Simulation summary

compound; symmetry; system; functional; density of states within about 0.2 eV of the Fermi level [states/eV per atom]
ordered Hf0.5Ti0.5C; No. 59; on the lattice of HfZrC2; DFT (PBEsol); 0.160